PtPd2Ta (P4/mmm) / PBEsol / elastic constant C13: 200.2 GPa / elastic constant C33: 331.1 GPa / elastic constant C44: 67.29 GPa / isotropic Poisson ratio (VRH): 0.377 / polycrystalline longitudinal sound velocity: 4.601 km/s / transverse acoustic velocity v_T in polycrystalline form: 2.042 km/s
CuPdO2 (R-3m) / LDA / elastic constant C13: 171.9 GPa / elastic constant C33: 578.7 GPa / elastic constant C44: 39.34 GPa / isotropic Poisson ratio (VRH): 0.377 / polycrystalline longitudinal sound velocity: 5.871 km/s / transverse acoustic velocity v_T in polycrystalline form: 2.610 km/s
ordered Mg0.25Cd0.25Zn0.5S (P-42m) / PBEsol / elastic constant C13: 58.74 GPa / elastic constant C33: 92.58 GPa / elastic constant C44: 33.12 GPa / isotropic Poisson ratio (VRH): 0.341 / polycrystalline longitudinal sound velocity: 5.104 km/s / transverse acoustic velocity v_T in polycrystalline form: 2.506 km/s
AuCaAs (P-6m2) / PBEsol / elastic constant C13: 26.47 GPa / elastic constant C33: 79.21 GPa / elastic constant C44: 20.36 GPa / isotropic Poisson ratio (VRH): 0.322 / polycrystalline longitudinal sound velocity: 3.675 km/s / transverse acoustic velocity v_T in polycrystalline form: 1.882 km/s
ZnHg2CaS4 (P3m1) / PBEsol / elastic constant C13: 41.57 GPa / elastic constant C33: 96.84 GPa / elastic constant C44: 1.31 GPa / isotropic Poisson ratio (VRH): 0.441
Rb2CsAt3 (P-3m1) / LDA / elastic constant C13: 11.36 GPa / elastic constant C33: 16.04 GPa / elastic constant C44: 11.40 GPa / isotropic Poisson ratio (VRH): 0.307 / polycrystalline longitudinal sound velocity: 2.016 km/s / transverse acoustic velocity v_T in polycrystalline form: 1.064 km/s
Ca2SrS3 (P-3m1) / PBEsol / elastic constant C13: 38.04 GPa / elastic constant C33: 100.2 GPa / elastic constant C44: 47.25 GPa / isotropic Poisson ratio (VRH): 0.228 / polycrystalline longitudinal sound velocity: 5.992 km/s / transverse acoustic velocity v_T in polycrystalline form: 3.555 km/s
Zn2BeMgS4 (P3m1) / PBEsol / elastic constant C13: 45.44 GPa / elastic constant C33: 154.6 GPa / elastic constant C44: 23.19 GPa / isotropic Poisson ratio (VRH): 0.323 / polycrystalline longitudinal sound velocity: 5.952 km/s / transverse acoustic velocity v_T in polycrystalline form: 3.046 km/s